First-principles data

According to LDA, the (010) face of PtAg3 (C2/m, monoclinic) (8.5 Å film) (remark: doubtful) has a density of states within about 0.2 eV of the Fermi level of 0.300 states/eV per atom.

At the r²SCAN+SOC level, the (110) surface of Nb2MoZn (P4/mmm) (11.5 Å film) shows a density of states within about 0.2 eV of the Fermi level of 0.730 states/eV per atom.

According to optPBE-vdW, the (110) face of ZrAgAl (I4mm, tetragonal) (10.7 Å film) has a density of states within about 0.2 eV of the Fermi level of 0.658 states/eV per atom.

According to LDA, the (10-10) face of Y3CuAl3Ge2 (P-62m, hexagonal) (12.0 Å film) has a density of states within about 0.2 eV of the Fermi level of 0.464 states/eV per atom.